Task: estimate the rev-vdW-DF2 result for Zr(CH₃)F₃ adsorbate on D0₂₃-type ZrAl₃(110), Al termination.
Answer: nearest-neighbour distance from adsorbate Zr to surface Zr 2.90 Å, shortest adsorbate-to-substrate Zr–Al bond distance 2.92 Å, shortest adsorbate-to-substrate C–Al bond distance 2.19 Å, shortest adsorbate-to-substrate F–Al bond distance 1.89 Å, d(Zr–C) in the adsorbate 2.39 Å and longest C-H bond length in the adsorbate 1.11 Å